Within HISS+SOC, K2In2IBr5 [P1] is found to have a ΔH_mix relative to KInI3 (R3) and KInBr3 (R3) of 5.366 meV/atom.

Within SCAN+rVV10, ordered KInI2.5Br0.5 [P1, #1] (remark: doubtful: it includes the strain energy of another functional's geometry) is found to have a ΔH_mix relative to KInI3 (R3) and KInBr3 (R3) of 3.432 meV/atom.